Computed values

SnMoNb14 in P4/mmm; DFT (r2SCAN); states at the Fermi level: 1.12 per eV per atom